First-principles data

## the aqueous cleavage of the Si-N bond of SiF3-N(SiH3)2 (a cluster model of silicon nitride) by F⁻, 4 further explicit waters, etchant at 1 mol/L, associative path
B3LYP-D4/C-PCM results
remark: this method missed its lab check; ωB97M-V's Si-N barriers are far below those from measured etch rates
Gibbs energy change at 25 °C on going from the structure at the foot of the ωB97M-V barrier to the one at its top: 50.7 kJ mol⁻¹

## alpha-quartz SiO2 (P3221), C on Si's site next to Hf on Si's site, charge +1, spin 1/2, about C1 symmetry, nucleus: Hf with 4 O at 1.89 to 2.04 Å, part of the defect, 2.94 Å from the atom with the most spin
HSE06 results
remark: the isotropic part lacks core polarization
hafnium-177 hyperfine interaction tensor eigenvalue closest to zero: -0.89 MHz
¹⁷⁷Hf principal hyperfine coupling constant (middle by magnitude): -0.95 MHz
largest-magnitude principal value of the ¹⁷⁷Hf hyperfine tensor: -1.20 MHz

## gas-phase dissociation PGMEA → CH3OCH2C(CH3)OC(O)CH3 + H, parent molecule: 1-methoxy-2-propyl acetate
CCSD(T)//ωB97X-D3(BJ) results
remark: not checked against measurements
bond cleavage energy at 0 K: 4.23 eV

## the reaction SiH3Cl* → SiH2Cl* + H* on Si-terminated CoSi2(111) precovered with 3.4 (EtCp) per nm², 1.49 nm² cell
harmonic transition-state theory on rev-vdW-DF2 results
remark: this method missed its lab check on clean surfaces' barriers; the layer has a lower arrangement that the search missed; DFT didn't follow the whole path
log10 of the forward rate coefficient in s⁻¹ at 200 °C: -2.5
log10 of the forward rate coefficient in s⁻¹ at 300 °C: -0.2
log10 of the forward rate coefficient in s⁻¹ at 400 °C: 1.5
log10 γ (reaction probability per gas-phase collision with the surface, no blocking by the layer, 300 °C): -13.1